clean Ir(111) surface, band of the bend of CH bonded to two C and Ir (mixed with the C-C stretch of CH bonded to two C and Ir; the 4th highest in wavenumber of 5 such; 4 modes per cell) at the reacting site before the step C5H5* + H* → CpH (earlier: CpH dissociates at a bond to H), 1.0 nm² cell | r2SCAN+rVV10 | share of the named motion in the band: 73 %
low-cristobalite SiO₂(101) (single-silanol coverage: 4.9 nm⁻²), band of the Si-O stretch of OH bonded to Hf and Si (one mode per cell) at the reacting site after the step Ge-O-H* + HfCl4 → Ge-O-HfCl3* + HCl (earlier: GeCl4 binds at O-H and loses Cl as HCl, then H2O replaces the grafted group's Cl with OH, releasing HCl (three times)), 1.6 nm² cell | r2SCAN+rVV10 (remark: the product may have lower forms; less sure, as it couples to atoms that were held) | share of the named motion in the band: 74 %
β-Si₃N₄(0001) with surface densities of 6.0 nm⁻² for NH₂ and 6.0 nm⁻² for NH, band of the twist of NH2 bonded to Hf and Si (mixed with the rock of NH2 bonded to Hf and Si; the lower in wavenumber of 2 such; one mode per cell) at the reacting site before the step N-HfCl2(NH2)* + NH3 → N-HfCl(NH2)2* + HCl (earlier: HfCl4 binds at N-H and loses Cl as HCl, then NH3 replaces the grafted group's Cl with NH2, releasing HCl), 1.5 nm² cell | r2SCAN+rVV10 | share of the named motion in the band: 74 %
clean Ru(0001) surface, band of the skeletal bend at C bonded to O and W (mixed with the skeletal bend at C bonded to O, two Ru and W; skeletal bend at W bonded to five C and four Ru; the lower in wavenumber of 2 such; 2 modes per cell) at the reacting site after the step W(CO)6 → W(CO)5* + CO*, 1.0 nm² cell | r2SCAN+rVV10 (remark: the product may have lower forms) | share of the named motion in the band: 30 %
hydroxylated (001) surface of monoclinic HfO₂ with 7.6 bridging OH groups per nm², band of the antisymmetric Hf-O stretch of O bonded to three Hf (mixed with the skeletal bend at Hf bonded to three Cl and three O; the lower in wavenumber of 2 such; one mode per cell) at the reacting site before the step O-H* + O-HfCl3* → (O)2HfCl2* + HCl (earlier: HfCl4 binds at O-H and loses Cl as HCl; one surface proton had also moved), 1.1 nm² cell | r2SCAN+rVV10 (remark: less sure, as it couples to atoms that were held) | share of the named motion in the band: 32 %